Calculated properties

Formula; System; Theory; Remark; Defect level (+3/+1) above E_V of a-In₂O₃ [eV]
H-decorated O vacancy near the interface of amorphous HfO₂ on amorphous In₂O₃; 0.0 Å into the amorphous HfO2 from interface 1; HSE; "one site in one model; one charge is only metastable; the glass itself may hold the carrier; the passivant doesn't stay bonded at the defect; includes a wider rearrangement of the stack; its depth differs with its charge; this method missed its lab check"; 2.98